Computed values

GGA-PBE run on CoNi3Si8 (C2/m), [010], [100] shear strain component = +1.2% finished: electronic density of states near the Fermi level (within about 0.4 eV) = 0.218 states/eV per atom, strain-induced change in total energy = 0.303 meV atom⁻¹, shear stress σs = 0.600 GPa
LDA (VWN) run on TiTaAl2 (Amm2) finished: electronic density of states near the Fermi level (within about 0.4 eV) = 0.655 states/eV per atom
GGA-PBEsol run on RuMo3Si8 (Cmmm), +2% strain along [010], no Poisson relaxation finished: electronic density of states near the Fermi level (within about 0.4 eV) = 0.368 states/eV per atom, strain-induced change in total energy = 7.607 meV atom⁻¹, σ (uniaxial, tension positive) = 8.166 GPa
r²SCAN+D3(BJ)-ATM run on Ca3Cu2O4Cl2 (I4/mmm), uniaxial strain ε = -2.4% along [001] finished: electronic density of states near the Fermi level (within about 0.4 eV) = 0.140 states/eV per atom
r²SCAN run on HfZrTa3NbC6 (Cm), +0.75% uniaxial strain along [001] finished: electronic density of states near the Fermi level (within about 0.4 eV) = 0.288 states/eV per atom, strain-induced change in total energy = 0.956 meV atom⁻¹, σ (uniaxial, tension positive) = 3.675 GPa
LDA run on TiTaC2 (P2/m) finished: electronic density of states near the Fermi level (within about 0.4 eV) = 0.282 states/eV per atom
rSCAN run on CuS2 (Pa-3), -3% uniaxial strain along [111] finished: electronic density of states near the Fermi level (within about 0.4 eV) = 0.495 states/eV per atom
GGA-PBE run on Hf4Co7Ge6 (Im-3m), +4.5% shear strain between [110] and [001] finished: electronic density of states near the Fermi level (within about 0.4 eV) = 0.452 states/eV per atom
GGA-PBE run on NaO (P4/mmm) finished: electronic density of states near the Fermi level (within about 0.4 eV) = 0.604 states/eV per atom, total energy with respect to the P-62m structure = 428.5 meV atom⁻¹
WC run on Ti7NiSi8 (Cm), under biaxial strain of +1.6% in the (100) plane finished: electronic density of states near the Fermi level (within about 0.4 eV) = 0.523 states/eV per atom
GGA-PBE run on HfZrNb2O8 (P-4m2), under biaxial strain of -1% in the (001) plane (remark: doubtful: the average over energy may be far from the value at the Fermi level itself, and can even change the other way) finished: electronic density of states near the Fermi level (within about 0.4 eV) = 0.524 states/eV per atom
GGA-PBEsol run on Zr2Ti2Pt3Si5 (C2), fixed Zr2Ti2Ge3Si5 cell finished: electronic density of states near the Fermi level (within about 0.4 eV) = 0.670 states/eV per atom
RPBE run on TaNbC2 (R-3m) finished: electronic density of states near the Fermi level (within about 0.4 eV) = 0.320 states/eV per atom
r²SCAN run on Zr3Ta3Mo2Si4 (Amm2) finished: electronic density of states near the Fermi level (within about 0.4 eV) = 0.602 states/eV per atom
GGA-PBE run on Ti2NbWCo8 (Pmm2), under biaxial strain of +2% in the (010) plane finished: electronic density of states near the Fermi level (within about 0.4 eV) = 1.506 states/eV per atom, spin polarization ratio near the Fermi energy = -10.82 %, maximum local spin moment = 0.486 μB
r²SCAN+rVV10 run on MgHf2Zr (Pmm2) finished: electronic density of states near the Fermi level (within about 0.4 eV) = 0.938 states/eV per atom
GGA-PBEsol run on Fe3CoPt4Ni4 (Pmm2) finished: electronic density of states near the Fermi level (within about 0.4 eV) = 0.897 states/eV per atom, spin polarization ratio near the Fermi energy = -51.87 %, maximum local spin moment = 3.054 μB
GGA-PBEsol run on TaW2Mo3N6 (P3m1), under biaxial strain of -0.75% in the (11-20) plane finished: electronic density of states near the Fermi level (within about 0.4 eV) = 0.683 states/eV per atom, strain-induced change in total energy = 1.709 meV atom⁻¹, avg. in-plane stress (+ = tension) = -2.999 GPa
LDA run on Mo3SnS8 (P-6m2) finished: electronic density of states near the Fermi level (within about 0.4 eV) = 0.086 states/eV per atom
GGA-PBEsol run on Hf2Ti2AlN3 (P-3m1), 16 GPa finished: electronic density of states near the Fermi level (within about 0.4 eV) = 0.262 states/eV per atom
GGA-PBE run on Al7CCl12 (R-3), fixed Ga7CCl12 cell (remark: doubtful) finished: electronic density of states near the Fermi level (within about 0.4 eV) = 0.188 states/eV per atom
r²SCAN+rVV10 run on Hf4SSe5Te2 (Pm), fixed Mo4SSe5Te2 cell finished: electronic density of states near the Fermi level (within about 0.4 eV) = 0.510 states/eV per atom
r²SCAN+rVV10 run on orthorhombic silver difluoride finished: electronic density of states near the Fermi level (within about 0.4 eV) = 0.503 states/eV per atom
optB86b-vdW run on W2Mo2BP (P21) finished: electronic density of states near the Fermi level (within about 0.4 eV) = 0.548 states/eV per atom
rSCAN run on Y2CoAl8 (P4/mmm) finished: electronic density of states near the Fermi level (within about 0.4 eV) = 0.300 states/eV per atom
GGA-PBE run on IrIn6Si2O8 (Fm-3m), under biaxial strain of -2.4% in the (001) plane (remark: doubtful) finished: electronic density of states near the Fermi level (within about 0.4 eV) = 0.139 states/eV per atom
GGA-PBE run on BaPtGe (P213) finished: electronic density of states near the Fermi level (within about 0.4 eV) = 0.273 states/eV per atom
PBE+D3(BJ) run on Sn4S3SeTe4 (P3m1), [11-20], [1-100] shear strain component = +1.8% (remark: doubtful: the average over energy may be far from the value at the Fermi level itself, and can even change the other way) finished: electronic density of states near the Fermi level (within about 0.4 eV) = 0.395 states/eV per atom
GGA-PBEsol run on Ti6CN5 (P2/m), [010], [100] shear strain component = +2.25% finished: electronic density of states near the Fermi level (within about 0.4 eV) = 0.376 states/eV per atom, strain-induced change in total energy = 3.093 meV atom⁻¹, shear stress σs = 4.647 GPa
GGA-PBE run on Ga3N2As (P3m1), fixed Ga3N2P cell finished: electronic density of states near the Fermi level (within about 0.4 eV) = 0.102 states/eV per atom
GGA-PBE run on WTiV2Se8 (C2/m) finished: electronic density of states near the Fermi level (within about 0.4 eV) = 0.612 states/eV per atom, spin polarization ratio near the Fermi energy = 38.41 %, maximum local spin moment = 1.462 μB
GGA-PBEsol run on NaSnS2 (P4/mmm) finished: electronic density of states near the Fermi level (within about 0.4 eV) = 0.258 states/eV per atom, energy relative to the R-3m ordering = 48.26 meV atom⁻¹